First-principles data

A metal with a share of the trapped electrons at interstitial H (charge -1; with two electrons trapped on metals) in amorphous In-Ga-Zn oxide (In:Ga:Zn = 1:1:2) was studied in r2SCAN (remark: such values missed their lab check; a learned potential made the glass; some sites may ionize in a larger cell; most sites include a lasting rearrangement of the glass; most sites are probably less stable than at charge +1), where its zinc-67 quadrupolar coupling magnitude C_Q averaged across 11 sites where the atom is zinc equals 21.7 MHz, its smallest absolute ⁶⁷Zn NQCC (C_Q) of 11 sites with Zn in that position equals 11.3 MHz, its unsigned ⁶⁷Zn QCC (C_Q), max. over 11 Zn sites equals 30.5 MHz and its spread (1 s.d.) in the absolute value of the nuclear quadrupole coupling constant C_Q of ⁶⁷Zn among 11 sites where the atom is zinc equals 6.5 MHz.
Within r2SCAN, w-Zn$_{0.67}$Mg$_{0.33}$O with 2.08% Si and 2.08% compensating vacancies on the cation sublattice (σ = 0, single SQS configuration, Zn$_{30}$Mg$_{16}$SiO$_{48}$) (remark: not checked against measurements) is found to have an a-axis lattice parameter of 3.247 angstrom and a c-axis lattice constant of 5.163 angstrom.
the transition state of the gas-phase ligand exchange Ni(Me-amd)2 + AlH3 → NiH(Me-amd) + AlH2(Me-amd) (singlet path, step 1 of 2; Me-amd: N,N'-dimethylacetamidinate) was studied in ωB97X-D3(BJ) (remark: spin-contaminated), where its Al–N separation for the bond created by the reaction equals 1.96 angstrom and its Al-N MBO (bond formed on reaction) equals 0.61.
Within HSE06, Ga-site Ti complexed with Ga-site Zn in β-Ga$_2$O$_3$ (C2/m) (charge +1, spin 1/2, on the Ga site with 4 O at a mean 1.84 Å and the Ga site with 6 O at a mean 2.00 Å, about C1 symmetry, nucleus: Ti with 6 O at 1.81 to 2.14 Å, part of the defect, 4.65 Å from the atom with the most spin) (remark: transition-metal guests' couplings missed their lab check) is found to have an isotropic hyperfine parameter a for ⁴⁷Ti of -0.06 MHz and a dipolar hyperfine constant T for ⁴⁷Ti (A∥ = a$_{iso}$ + 2T) of -0.04 MHz.
Ta(CH$_3$)$_3$Cl$_2$ adsorbed on Si-terminated TaSi$_2$(10$\bar{1}$2) with 11.8 × 10¹⁴ atoms/cm² of predeposited Si (slab cell with a surface area of 1.53 nm²) was studied in rev-vdW-DF2, where its Bader net charge Q$_{ads}$ equals -0.18 e, its work function change upon adsorption, ΔΦ equals 0.03 eV and its ω$_{max}$ of the adsorbate (harmonic) equals 3026 cm⁻¹.
An O atom (bonded to 1 In, 1 Ga and 1 Zn; 3.10 Å from the defect) at interstitial H (charge -1; as H on metal; nearest metals Zn at 1.8 Å, In at 2.0 Å, Zn at 2.6 Å, Ga at 2.8 Å and Ga at 2.9 Å) in a-InGaZnO (In:Ga:Zn = 1:3:2) was studied in LAK on r²SCAN geometries (remark: such values missed their lab check; a learned potential made the glass; usually not the lowest form at this charge), where its ¹⁷O quadrupolar coupling constant C_Q equals 4.22 MHz.
Co-site K in CoSi$_2$ (Fm$\bar{3}$m) (element-rich limits at μ$_i$ = μ$_i$(pure element) or where a vacancy formation energy reaches zero, other compounds neglected) was studied in PBEsol on r²SCAN geometries (remark: not checked against measurements), where its solution energy of K under Co-rich conditions, relative to bulk K equals 6.87 eV and its solution energy of K under Si-rich conditions, relative to bulk K equals 5.13 eV.
Within r²SCAN+rVV10, a gain peak (mostly the symmetric C-H stretch of CH3 bonded to N) in the infrared difference spectrum (after less before, reacting groups only, field normal to the surface, 20 cm-1 line width) of the step Ti(NMe2)4 → Ti(NMe2)3* + NMe2* on Ru(0001) with no preadsorbed species (1.0 nm² per periodic cell) (remark: such values missed their lab check in r2SCAN+rVV10; the product may have lower forms) is found to have a harmonic frequency of 2916 cm⁻¹.
Pd on Ti's site in rutile TiO2 (P42/mnm) (charge -2, spin 1, about D2h symmetry, nucleus: Ti with 6 O at 1.86 to 2.00 Å, 3.57 Å from the atom with the most spin, mean of 4 alike) was studied in r²SCAN on HSE06 geometries (remark: hardly checked against measurements for such a metal; much of the isotropic part may be the PAW potential's error; the orbital term is left out, and may be large; in a test radical the isotropic part was over 25% off the all-electron value), where its isotropic hyperfine parameter a for ⁴⁷Ti equals 0.56 MHz.
Within PBEsol at r²SCAN's lattice, the Ga vacancy complexed with H at an interstitial site in CuAu-I ordered InGaAs$_2$ (In and Ga in alternate (001) planes (the real alloy is mostly random), charge -2, Cs symmetry, local vibrational mode: the 2nd highest of 3, a bend or wag of H across its bond to As) is found to have an ω$_{harm}$ (64-site cell, 1 k-point) of 523 cm⁻¹.
The etch step (*N)SiF3 + HF(g) + H2O(g) → *NH + H2O(g) + SiF4(g) (HF breaking the last Si-N back bond, with H2O as the proton's relay; once the site has reacted with 2 HF) on non-crystalline Si$_3$N$_4$ with surface concentrations [NH$_2$] = 4.3 nm⁻² and [NH] = 4.3 nm⁻² (scission of the 1.67 Å bond at the Si with starting bonds Si-F 1.58, 1.58, 1.58 Å and Si-N 1.67 Å, in-plane cell area 1.16 nm²) was studied in HSE06-D3(BJ)//r²SCAN+rVV10 (remark: its edge-sharing tetrahedra may be unusually reactive; one patch of a glass that a learned potential made; one site of one small amorphous model; the surface is metastable, as it has a lower form), where its computed E$_g$ (thin slab with surface states, after the step, any gaseous product desorbed) equals 4.25 eV, its slab HOMO energy vs. vacuum after reaction, with any gas-phase product removed equals -5.10 eV and its lowest unoccupied orbital energy ε$_{LUMO}$ of the slab relative to E$_{vac}$ (post-step, any volatile product removed) equals -0.85 eV.
Within r²SCAN-D4/SMD//B3LYP-D4 with no outer waters and a literature proton hydration energy, the single-electron reduction of the [WO$_2$Cl$_2$(OH)(H$_2$O)]⁻ anion to the [WOCl$_2$(OH)$_3$]²⁻ dianion in aqueous solution (remark: the same calculation in ωB97M-V/SMD missed its lab check; the method's mean absolute error on like measurements is 0.26 V) is found to have a standard reduction potential on the SHE scale of -1.09 V.